{"formula": "gas-phase reaction GeH(OH)⁻ → GeH + OH⁻", "xc": "ωB97M-V//ωB97X-D3(BJ)", "remark": "not checked against measurements", "dissociation energy at 0 K [eV]": 3.06}
{"formula": "amorphous 2:1:3 indium-gallium-zinc oxide", "case": "In atom (bonded to 6 O; to 5 O without the defect; 3.81 Å from the defect) at an O vacancy holding two H (charge 0; as two H on metals; the missing O was bonded to 1 In and 2 Zn; nearest metals Zn at 2.2 Å, In at 2.2 Å, Zn at 2.4 Å, In at 2.9 Å and Zn at 3.2 Å)", "xc": "HSE06 on r2SCAN geometries", "remark": "such values missed their lab check, which had only other elements; a learned potential made the glass; the sign means little, as η is near 1", "quadrupole coupling C_Q of ¹¹⁵In [MHz]": 169}
{"formula": "disordered RuO2 layer on Ru(0001), with 3.8 OH per nm² (a model of ruthenium's native oxide)", "case": "bis(ethylcyclopentadienyl)ruthenium adsorbed on a full inhibitor layer of (dimethylamino)trimethylsilane (bound by SiMe3(NMe2) + H* → SiC3H9* + C2H7N; 2.5 per nm²), less one molecule per cell,, 1.57 nm² cell", "xc": "transition-state theory on optB88-vdW//r2SCAN+rVV10", "remark": "not checked against measurements; its electronic state is in doubt; one patch of a glass that a learned potential made; with estimated vibrations", "Arrhenius activation energy of molecular desorption (250 °C) [eV]": 0.98, "log10 of the rate constant of molecular desorption in s⁻¹ (150 °C)": 6.6, "log10 of the rate constant of molecular desorption in s⁻¹ (250 °C)": 8.8, "log10 of the rate constant of molecular desorption in s⁻¹ (350 °C)": 10.3}
{"formula": "the aqueous cleavage of the Si-O bond of SiF3-OH by acid hydrolysis with H3O⁺", "case": "3 further explicit waters, etchant at 1 mol/L, associative path", "xc": "r2SCAN-D4/SMD//B3LYP-D4", "remark": "this method missed its lab check; the change with temperature is unreliable; probably too high, as the hydronium must stay beside the bond", "log10 of the Eyring rate per bond in s⁻¹ (80 °C, 1 mol/L of etchant)": 2.0, "log10 of the Eyring rate per bond in s⁻¹ (160 °C, 1 mol/L of etchant)": 1.9}
{"formula": "amorphous In-Ga-Zn oxide (In:Ga:Zn = 1:2:1)", "case": "Zn atom (neighbours O at 1.92, 1.94 and 2.01 Å; H at 1.67 Å; nearest metal Zn at 2.98 Å; 1.67 Å from the defect) at interstitial H (charge -1; as H on metal; nearest metals Zn at 1.7 Å, Ga at 1.9 Å, Zn at 2.6 Å, Ga at 2.9 Å and In at 3.0 Å)", "xc": "r2SCAN ΔSCF", "remark": "not checked against measurements; a learned potential made the glass; usually not the lowest form at this charge; includes a lasting rearrangement of the glass; without the cell's charged background, about 0.2 eV higher per unit of positive charge", "core-level Zn 2p binding-energy shift (relative to its element's mean in the defect-free film) [eV]": -0.33}
{"formula": "SiOCH model surface of methylated a-SiO2 (2.8 Si-CH3/nm², 1.4 OH/nm²)", "case": "H2O adsorbed on a full inhibitor layer of butylphosphonic acid (bound by BuPO3H2 + OH* → PC4H10O3* + H2O; 0.7 per nm²), 1.45 nm² cell", "xc": "transition-state theory on optB88-vdW//r2SCAN+rVV10", "remark": "r2SCAN+rVV10 missed its lab check on layers' densities and losses; one patch of a glass that a learned potential made; the slab may have a lower form", "Arrhenius activation energy of molecular desorption (250 °C) [eV]": 0.40, "log10 of the rate constant of molecular desorption in s⁻¹ (150 °C)": 11.0, "log10 of the rate constant of molecular desorption in s⁻¹ (250 °C)": 12.0, "log10 of the rate constant of molecular desorption in s⁻¹ (350 °C)": 12.6, "log10 of the rate constant of molecular desorption in s⁻¹ (450 °C)": 13.0}
{"formula": "pseudomorphic Pt on single-layer WS2", "xc": "rev-vdW-DF2", "remark": "the same calculation in r2SCAN+rVV10 missed its lab check on wetting", "energy per atom to add monolayer 1 from the unstrained bulk metal (negative if it wets) [eV]": 1.93, "energy per atom to add monolayer 2 from the unstrained bulk metal [eV]": 0.27, "energy per atom to add monolayer 3 from the unstrained bulk metal [eV]": 0.16, "change in surface energy from the first monolayer, against the bulk metal [J/m²]": 3.54}
{"formula": "gas-phase dissociative electron attachment e⁻ + Hf(OiPr)3 → Hf(OiPr)2 + OiPr⁻", "xc": "ωB97M-V//ωB97X-D3(BJ)", "remark": "not checked against measurements", "thermochemical threshold energy at 0 K [eV]": 3.11}
{"formula": "IrO2Br⁺ + Br dissociation pathway of isolated IrO2Br2⁺", "xc": "ωB97M-V//ωB97X-D3(BJ)", "remark": "not checked against measurements; unsure, as CCSD(T) disagrees", "dissociation energy at 0 K [eV]": 1.41}
{"formula": "the reaction TiBr4* + AlI2* → AlBrI2* + TiBr3* on Al-terminated Al3Ti(110)", "xc": "RPBE//rev-vdW-DF2", "remark": "the program warned about an electronic state; further bonds break past the saddle", "activation barrier from the separately adsorbed reactants [eV]": 0.42}
{"formula": "a-HfO2 slab with 6.7 surface OH per nm²", "case": "tetrakis(tert-butoxo)hafnium adsorbed on a full inhibitor layer of bis(dimethylamino)dimethylsilane (bound by SiMe2(NMe2)2 + H* → SiC4H12N* + C2H7N; 1.7 per nm²), less one molecule per cell,, 1.19 nm² cell, gas at 10 Pa", "xc": "transition-state theory on HSE06-D3(BJ)//r2SCAN+rVV10", "remark": "not checked against measurements; crowded by its periodic images; one patch of a glass that a learned potential made; with estimated vibrations", "log10 of the equilibrium fractional coverage by the intact molecule, ignoring reactions (250 °C)": -1.9}
{"formula": "Mn–Ge pair (neutral atoms, isolated)", "case": "lowest electronic state found, relative to the separate atoms", "xc": "scalar-relativistic MP2", "remark": "not checked against measurements", "interaction energy (0.25 Å apart) [eV]": 8485.6, "interaction energy (0.3 Å apart) [eV]": 5515.5, "interaction energy (0.35 Å apart) [eV]": 3798.2, "interaction energy (0.4 Å apart) [eV]": 2605.1, "interaction energy (0.7 Å apart) [eV]": 417.4, "interaction energy (0.8 Å apart) [eV]": 259.1}